Computed values

crystal	system	functional	remark	log10 uptake rate on Cu(111) minus log10 uptake rate on SiOCH at 150 °C	log10 uptake rate on Cu(111) minus log10 uptake rate on SiOCH at 250 °C	log10 uptake rate on Cu(111) minus log10 uptake rate on SiOCH at 350 °C
bare Cu(111) against SiOCH (modelled by methylated amorphous SiO2 with 2.8 Si-CH3 and 1.4 OH per nm²)	initial uptake of RuO4 after the inhibitor butanoic acid (100 Pa; a layer with a one-molecule gap in each cell wherever it stays, which leaves SiOCH with none), gas-phase precursor at a pressure of 10 Pa	transition-state theory on r²SCAN+rVV10 (no better than guessing on published processes)	this method missed its lab check on sticking probabilities; first steps on ideal surfaces, not a film's selectivity; one patch of a glass that a learned potential made; the slab may have a lower form; this approach missed its lab check on selectivity; uptake on Cu(111) is rough; uptake on SiOCH may be too low	13.2	11.5	10.2